Calculated properties

crystal & system & functional & remark & stable charge across the gap of amorphous Si3N4 [e] \\
\hline
an O vacancy near the interface of SiO2 on Si3N4 & 4.0 Å into the amorphous SiO2 from interface 1, at a site bonded to 2 Si & HISS & one site in one model; shallow levels aren't counted & 0.00 \\